First-principles data

The reaction O-InMe2* + tBuOH → O-InMe(OtBu)* + CH4 (co-reactant's ligand exchange; following O-H* + InMe3 → O-InMe2* + CH4; the grafted In is bonded to one O and one OH of the surface) on low-cristobalite SiO2(101) carrying 4.9 single (Q³) SiOH groups per 100 Å² (simulation box cross-sectional area: 1.63 nm2) was studied in HSE06-D3(BJ)//r²SCAN+rVV10 with a ωB97M-V cluster correction (remark: not checked against measurements), where its E(pre-reaction complex) − E(surface) − E(gas-phase reactant) equals -1.03 eV, its energy of the separated products relative to the separated reactants equals -1.06 eV, its relative energy of the adsorbed product state before desorption (separated reactants = 0) equals -1.23 eV and its desorption energy of the gas-phase product equals 0.17 eV.